When Al₈HfC₇ (space group R-3m) is calculated with r2SCAN, the volume is 12 Å³/atom.